Calculated properties

F on O's site in amorphous In-Zn oxide (In:Zn = 2:1); HSE06 (remark: a learned potential made the glass; not checked against measurements; a lower hop is often missed; one hop doesn't show how mobile it is; the sites that gave a value needn't be typical); SD of the lowest hop barrier over sites, F hopping at charge +1: 0.31 eV